Computed values

## HCl-modified GaN(0001) (1.9 HCl adsorbed per nm², top Ga initially 75% OH-capped and 25% H2O-capped), removal of one surface atom as NH3(g), surface area of 1.05 nm² per cell
rev-vdW-DF2//r2SCAN+rVV10 results
remark: not checked against measurements; a rebuilt layer, which a real surface needn't reach; an upper bound; the polar slab has an unscreened field; the starting surface has a lower form
lowest-energy removal cost among the sites examined, any ligands taken off the surface: 1.03 eV

## gas-phase reaction LaCl2(NEtMe) → LaCl2 + NEtMe
ωB97M(2)//PBE0-D3(BJ) results
remark: not checked against measurements
BDE_298: 369.9 kJ/mol

## 1T-HfS2, Ru atom occupying a Hf lattice site
r2SCAN+rVV10 results
remark: the spin is unsure
no. of unpaired e⁻ (charge +1): 3
no. of unpaired e⁻ (charge 0): 2
no. of unpaired e⁻ (charge -1): 1
no. of unpaired e⁻ (charge -2): 0.0
local magnetic moment on the Ru atom in charge state +1, within its PAW sphere: 1.81 μ_B
local magnetic moment on the Ru atom in charge state 0, within its PAW sphere: 1.47 μ_B

## amorphous Si40O70 (SiOₓ, x = 1.75), one H2O molecule, at one supercell's bottleneck, ringed by 7 Si and 6 O atoms and centred 1.98 Å from the nearest atom of the empty host, with a closest H–O contact of 1.80 Å
r2SCAN+rVV10 results
remark: not checked against measurements; the glass is a bond-switching model
gas permeation barrier, taken as the maximum insertion energy along the easiest path through the glass with respect to the free gas: 0.32 eV
bottleneck energy of the easiest diffusion path through the glass, relative to the most stable site: 0.93 eV
ΔZPE (permeation barrier): 0.11 eV